DFT results

PBEsol gives the (010) surface of ScTeSe (Cmcm) (21.7 Å film) a surface energy σ of 0.54 J/m².
r2SCAN gives TiMnRuSn (F-43m) (remark: doubtful: it includes the strain energy of another functional's geometry) a formation enthalpy of -0.27 eV/atom.
HSE06+D3(BJ) gives a neutral Sn-on-Pt antisite in TaSn2Pt2Se10 (P-3m1) (45-atom cell, from the pure elements) (remark: doubtful: it includes the strain energy of another functional's geometry) a formation energy of -0.29 eV.
HSE12s+SOC gives a Heusler TiNi2Sn(110) slab (4.3-Å-thick slab) a vacuum work function of 4.40 eV.